tetragonal silver aluminum selenide AgAlSe2 in P-4m2; DFT (r2SCAN); ΔH_f -0.71 eV/atom
orthorhombic tin platinum oxide Sn3PtO8 in Immm; WC; ΔH_f -1.35 eV/atom
monoclinic Cu2CdGeS3Se in Cm; optPBE-vdW; ΔH_f -0.47 eV/atom
monoclinic In2SiBi2 in C2/m; hybrid DFT (HSE06); ΔH_f 0.28 eV/atom
monoclinic Al4Ga4P3As4Sb in Pm; DFT-LDA (remark: doubtful: it includes the strain energy of another functional's geometry); ΔH_f -0.37 eV/atom
trigonal calcium silver sulfide CaAg2S2 in P-3m1; DFT-LDA (remark: doubtful: it includes the strain energy of another functional's geometry); ΔH_f -0.98 eV/atom
tetragonal hafnium titanium molybdenum nitride HfTi4MoN6 in P4/mmm; hybrid DFT (HSE06) (remark: doubtful: it includes the strain energy of another functional's geometry); ΔH_f -1.49 eV/atom
NaBiS2 in Pm; DFT-LDA (remark: doubtful: it includes the strain energy of another functional's geometry); ΔH_f -0.78 eV/atom
tetragonal Zr2SiGeO8 in I-4m2; DFT (PBEsol); ΔH_f -2.96 eV/atom
trigonal francium cesium silver telluride FrCsAg2Te2 in P-3m1; DFT (r2SCAN); ΔH_f -0.77 eV/atom
orthorhombic BaAg2SiSe2S2 in Fmm2; AM05; ΔH_f -0.80 eV/atom
monoclinic rubidium potassium indium bromide Rb2KInBr4 in P2/m; rMS-RPBEl; ΔH_f -1.49 eV/atom
SnPt3O8 in C2/m; WC; ΔH_f -0.86 eV/atom
In3Ga3Sb2As3P in Cm; DFT (PBEsol); ΔH_f -0.16 eV/atom
tetragonal In-Pd-Ni compound In2PdNi in P4/mmm; PET-OMat-S (machine-learned potential); ΔH_f -0.27 eV/atom
orthorhombic barium lead hafnium oxide BaPbHf2O6 in Imm2; DFT (r2SCAN); ΔH_f -3.30 eV/atom
monoclinic scandium niobium oxide ScNbO4 in C2/m; SCAN (remark: doubtful: it includes the strain energy of another functional's geometry); ΔH_f -3.30 eV/atom
tetragonal Ti-Hf-Ni compound Ti2HfNi in P4/mmm; DFT (r2SCAN); ΔH_f -0.16 eV/atom
tetragonal Pd-Cu compound PdCu4 in I4/m; MACE-MPA-0 (machine-learned potential); ΔH_f -0.08 eV/atom
rhombohedral ordered Zn0.25Cd0.75Te in R3m; DFT (r2SCAN); ΔH_f -0.55 eV/atom
tetragonal CuBO2 in I-42d; DFT (r2SCAN); ΔH_f -1.60 eV/atom
tetragonal Pd-In-Sn compound PdInSn in P42/mmc; DFT (PBEsol); ΔH_f -0.45 eV/atom
monoclinic AuAlSe2O8 in C2/m; SevenNet-0 (machine-learned potential); ΔH_f -0.99 eV/atom
HgBe4Se2Te3 in R3m; DFT (PBEsol); ΔH_f -0.34 eV/atom